We ran r2SCAN on a neutral interstitial F atom in trigonal NbMoSeTe₃ [P3m1] (24-atom supercell, referenced to the pure elements) (remark: doubtful: it includes the strain energy of another functional's geometry) and found that its formation energy is -2.35 eV.